Calculated properties

Calculations on the recoil ejection of As from the surface of bare In0.5Ga0.5As(110) slab (kick along the outward normal to the As atom, which has 2 As-In and 1 As-Ga bonds to the surface and is outermost, 1.46 nm² cell at 0 K) with r2SCAN molecular dynamics (remark: not checked against measurements) yield an estimated outward kinetic energy of the ejected As atom after a recoil of 7.208 eV of 0.51 eV and an estimated outward kinetic energy of the ejected As atom after a recoil of 7.604 eV of 1.19 eV.